Computed values

formula	case	theory	remark	segregation energy vs. lowest-energy bulk site in Ru (E_seg < 0: bound) [eV]
N interstitial solute at the 70° (10 -6 -4 1)/(8 -6 -2 -9) asymmetric GB in hcp-Ru	site no. 3 of 130 in order of increasing energy from a machine-learning potential, 0.99 solutes per nm²	PBEsol	not checked against measurements	-1.95